Calculated properties

the reaction MoH2Cp2(g) + 10 H2O2(g) → Mo(s) + 10 CO2(g) + 16 H2(g) was studied in optB88-vdW//rev-vdW-DF2 (remark: this method missed its lab check, putting depositions too far uphill), where its electronic reaction energy equals -27.02 eV, its reaction free energy with each gas at 1 bar (200 °C) equals -38.24 eV, its reaction free energy with each gas at 1 bar (300 °C) equals -39.99 eV and its reaction free energy with each gas at 1 bar (400 °C) equals -41.77 eV.